Simulation summary

| crystal | space group | case | method | remark | result | lab value |
|---|---|---|---|---|---|---|
| Mn2SSe2 | - | sheet, two layers, parallel, Se over S | r2SCAN+rVV10 | - | WF 5.7 eV | - |
| ordered YIn0.5Ga0.5CO | P3m1 | 1 + 1 superlattice | r2SCAN | - | direction-averaged hole mass m_h (harmonic mean) 0.568 m₀ | - |
| Sc2SiSe | Cmcm | - | r2SCAN | - | density of electronic states g(E) within roughly 0.4 eV on either side of the Fermi level 0.466 states/eV per atom | - |
| Cu5Sn | R32 | - | PBEsol | - | density of electronic states g(E) within roughly 0.4 eV on either side of the Fermi level 0.291 states/eV per atom | - |
| MnSeTe | - | ultrathin sheet, two layers, parallel, Se over Se | r2SCAN+rVV10 | doubtful | WF 4.8 eV | - |
| Sb (elemental antimony) | I41/amd | - | OFR2 | - | computed bandgap energy 0.0 eV | Sb (amorphous): band gap 0.1 eV |
| Sr2H2O2ClBr | P3m1 | - | SCAN | - | formation energy -2.3 eV atom⁻¹ | - |
| Nb6AlSb | F4132 | 2 + 2 superlattice | OFR2 | - | mean atomic volume 18 Å^3/atom | - |
| K2CAs2 | C2/m | - | AFQMC | - | cohesive energy per atom 3.061 eV atom⁻¹ | - |
| AlB2-type ZrB2 | P6/mmm | - | HSE06 | - | computed bandgap energy 0.0 eV | - |
| PtNiGe | P4/nmm | - | PET-OMat-S (machine-learned potential) | - | mean atomic volume 14 Å^3/atom | - |
| Au2In2Sn | P3m1 | - | r2SCAN | - | mean atomic volume 24 Å^3/atom | - |